We ran vdW-DF on ZrTiNi6 (space group Cmmm) and found that its DOS within ~0.2 eV of E_F is 0.816 states/eV per atom.

We ran GGA-PBEsol on Co8Pd (space group I4/mmm) (+1% isotropic strain within the (001) plane) and found that its DOS within ~0.2 eV of E_F is 1.052 states/eV per atom, its spin polarisation in the vicinity of the Fermi level is -71.19 %, its largest local spin magnetic moment μ_spin is 1.737 μB, its E_strained − E_unstrained is 1.955 meV atom⁻¹ and its direction-averaged in-plane stress σ_ip (positive for tension) is 2.696 GPa.

We ran PBEsol+SOC on GaInScY (space group F-43m) and found that its DOS within ~0.2 eV of E_F is 0.556 states/eV per atom.

When La2AgCu3 (space group Pmm2) is calculated with GGA-PBEsol, the DOS within ~0.2 eV of E_F is 0.645 states/eV per atom, the Voigt–Reuss–Hill shear modulus is 19.28 GPa, the Young's modulus E in the Hill approximation is 53.13 GPa, the Drude plasma energy ħω_p averaged over directions is 4.684 eV, the direction-averaged resistivity scaling figure of merit (ρ_0λ) is 12.69 10⁻¹⁶ Ω m² and the polycrystalline Poisson's ratio ν (Hill average) is 0.378.

We ran r²SCAN on tin sesquiselenide (space group R-3m) and found that its DOS within ~0.2 eV of E_F is 0.353 states/eV per atom.

When VTa3C2 (space group Pm) is calculated with HSE, the DOS within ~0.2 eV of E_F is 0.250 states/eV per atom.

We ran r2SCAN-L on AlNi2 (space group Cmc21) and found that its DOS within ~0.2 eV of E_F is 0.751 states/eV per atom.

We ran r²SCAN on Al2NiRh (space group Fm-3m) and found that its DOS within ~0.2 eV of E_F is 0.591 states/eV per atom and its avg. Fermi velocity v_F is 5.027 10⁵ m/s.